Calculated properties

## reaction Sc(Me-amd)Cp2(g) + 3 Al(CH3CH(CH2)CH3)3(g) → Al3Sc(s) + 2 CpH(g) + 3 CH3CH(CH3)CH3(g) + 6 CH3C(CH2)CH3(g) + CH3CHNCH3(g) + HCN(g) + H2(g), Me-amd: N,N'-dimethylacetamidinate
ωB97M(2) with measured sublimation enthalpies and rev-vdW-DF2's formation energy of the solid results
remark: the same calculation in ωB97M-V missed its lab check
ΔH_298K for the reaction: 6.38 eV

## reaction Ir(C2H4)2Cp(g) + 18 HCOOH(g) → Ir(s) + 27 CO(g) + 31/2 H2(g) + 9 H2O(g)
ωB97M-V with measured sublimation enthalpies results
remark: this method missed its lab check
ΔH_298K for the reaction: 16.21 eV

## reaction Mo((CH3)3CN)2(N(CH3)2)2(g) + 2 SiH3CH3(g) → MoSi2(s) + 2 CH3C(CH2)CH3(g) + 2 CH3NCH2(g) + 2 HCN(g) + 7 H2(g)
ωB97M-V with measured sublimation enthalpies and rev-vdW-DF2's formation energy of the solid results
remark: this method missed its lab check
ΔH_298K for the reaction: 4.02 eV

## the reaction Ni(Me-amd)2(g) + 2/3 Si3H8(g) → NiSi2(s) + HMe-amd(g) + CH3NCCH2(g) + CH2NH(g) + 8/3 H2(g), HMe-amd: N,N'-dimethylacetamidine, Me-amd: N,N'-dimethylacetamidinate
CCSD(T) with measured sublimation enthalpies and rev-vdW-DF2's formation energy of the solid results
ΔH_298K for the reaction: 0.05 eV

## the reaction TiBr4(g) + 1/2 Si2Cl6(g) + 7/2 H2(g) → TiSi(s) + 4 HBr(g) + 3 HCl(g)
CCSD(T) with measured sublimation enthalpies and rev-vdW-DF2's formation energy of the solid results
ΔH_298K for the reaction: 4.83 eV

## reaction IrCp(CO)2(g) + SiHCl3(g) + 3/2 H2(g) → IrSi(s) + CpH(g) + 2 CO(g) + 3 HCl(g)
CCSD(T) with measured sublimation enthalpies and rev-vdW-DF2's formation energy of the solid results
ΔH_298K for the reaction: 1.74 eV

## reaction RhF6(g) + Al(CH3)3(g) + 3 H2(g) → RhAl(s) + 3 CH3(g) + 6 HF(g)
ωB97M(2) with measured sublimation enthalpies and rev-vdW-DF2's formation energy of the solid results
remark: the same calculation in ωB97M-V missed its lab check
ΔH_298K for the reaction: -6.60 eV

## reaction 1/2 [RhCl(CO)2]2(g) + 1/4 [AlH(CH3)2]2(g) → Rh(s) + 1/2 Al(CH3)Cl2(g) + 2 CO(g) + 1/2 CH4(g)
ωB97M(2) with measured sublimation enthalpies results
remark: the same calculation in ωB97M-V missed its lab check
ΔH_298K for the reaction: -0.17 eV